DFT results

MACE-MPA-0 (machine-learned potential) predicts that Cd2InO (Cmcm) has a mean atomic volume of 20 Å^3/atom. PET-OMat-S+D3(BJ) (machine-learned potential) gives ScCu3Se3 (R-3) (pressure: 10 GPa) a mean atomic volume of 16 Å^3/atom. PBEsol predicts that InGa2PAs2 (Imm2) ((001) in-plane biaxial strain of -1%) has a mean atomic volume of 23 Å^3/atom. WC predicts that LaO (Fm-3m) has a mean atomic volume of 17 Å^3/atom. PBE predicts that Cd2SSe (P-4m2) (ε_[100] = -2%, uniaxial) has a unit-cell edge length c of 6.153 Å, a volumetric mass density of 5.030 g/cm³, a ⟨d_NN⟩ of 2.600 Å, a distance from cadmium to the closest atom in its first coordination shell of 2.576 Å, a maximum distance from Cd to its first-shell neighbors of 2.667 Å and a mean lateral strain ε_lat of 0.682 %. Experiment gives unstrained SnTe (rock salt, Fm-3m) a zone-centre TO phonon of 3.2 meV, or 25.8 cm⁻¹ (4 K). PBEsol gives cubic SnTe ((0001) in-plane biaxial strain of +2.25%) (remark: without LO-TO splitting) an ω_max(Γ) of 39 cm-1. PBE gives hcp Al ((0001) in-plane biaxial strain of -1.6%) a strain perpendicular to the (0001) plane of 0.992 %. PET-OMAD-S (machine-learned potential) predicts that CsGeI2Br (Pmmm) (pressure: 1 GPa) has a mean atomic volume of 36 Å^3/atom. Experimentally, Pt (Fm-3m) has a shear modulus of 60.9 GPa (fcc), a Young's modulus of 173 GPa (293 K, 99.9% Pt), a C11 of 346.7 GPa (cubic, single crystal) and a C12 of 251 GPa (fcc). PBE gives Pt (Fm-3m) an average DOS within approximately ±0.2 eV of the Fermi level of 1.875 states/eV per atom, a mean carrier speed at the Fermi energy of 4.117 10⁵ m/s, a Hill-averaged shear modulus G_H of 53.40 GPa, a Young's modulus (Voigt–Reuss–Hill average) of 149.5 GPa, a C11 of 307.4 GPa and a C12 of 220.9 GPa. r2SCAN gives a 2D sheet of ZrSSe (remark: doubtful) an EA of 5.1 eV. PBE predicts that PbGa2Te4 (I-4m2) has an average DOS within approximately ±0.2 eV of the Fermi level of 0.636 states/eV per atom. As measured, ZnS0.5Te0.5 (alloy) has a band gap of 2.36 eV. r2SCAN0 predicts that Zn2STe (P3m1) has a theoretical bandgap of 2.2 eV. PBE gives Pd3Bi2Se2 (C2/m) ((100) in-plane biaxial strain of +2%) a mean atomic volume of 23 Å^3/atom. PBEsol predicts that Na6AsPS4Se4 (P1) ((001) in-plane biaxial strain of -0.5%) has a theoretical bandgap of 1.0 eV. PBE predicts that Mg5SSe3Te (Imm2) has an average electron effective mass of 0.21 m0. PBE predicts that CsGeBrCl2 (P4/mmm) (on the lattice of CsSnBrCl2) has a hole effective mass (harmonic mean over directions) of 0.190 m0. Measurements on ZnSe (F-43m) find a band gap of 2.7 eV (p-type). PBEsol gives 4H-ZnSe (P6_3mc) ((0001) in-plane biaxial strain of +3.6%) a theoretical bandgap of 0.9 eV. Experiment gives Al4C3 (R-3m) a = 3.32, c = 24.95 Å (D7_1) and a density of 2.99 g/cm³ (theoretical density). PBE gives rhombohedral Al4C3 (R-3m) an a of 3.354 Å, a unit-cell edge length c of 25.13 Å, a volumetric mass density of 2.928 g/cm³ and a ⟨d_NN⟩ of 1.975 Å. PBEsol gives CaMg2Bi2 (P-3m1) (ε_[0001] = +1.5%, uniaxial) a theoretical minimum direct energy gap of 0.629 eV. PET-MAD-S 1.6 (machine-learned potential) gives MgCdSSe (R3m) a formation energy of -1.1 eV per atom. rev-vdW-DF2 predicts that Si5O6 (P2_1/c) has a volumetric mass density of 3.461 g/cm³, a ⟨d_NN⟩ of 1.759 Å, an a of 10.75 Å, a unit-cell parameter b of 4.117 Å, a unit-cell edge length c of 5.173 Å and a ∠(a, c) of the conventional cell of 97.63 deg. LAK gives LaTaO4 (P-4m2) (in the LuTaO4 lattice) a hole effective mass (harmonic mean over directions) of 1.145 m0. PET-OMat-S (machine-learned potential) predicts that AgCuNiBi (F-43m) has a formation energy of 0.3 eV per atom. PBE predicts that hexagonal Na3Sb ((0001) in-plane biaxial strain of +0.8%) has a min. optical phonon freq. at Γ (imag. as negative) of 51.54 cm-1.